First-principles data

[r2SCAN] Be-substituted Si3Ge (P-4m2, 6.25% of Ge atoms replaced, dopant density 7.5×10²⁰ cm⁻³), long-range-ordered alloy, periodic impurities in the neutral charge state, lattice vectors from r2SCAN before doping, defect point group -42m (remark: not checked against measurements): average first-shell distance around beryllium = 2.233 Å, Be off-centering distance = 0.00 Å, mean radius R1 of the replaced atom's first coordination shell in the dopant-free host = 2.396 Å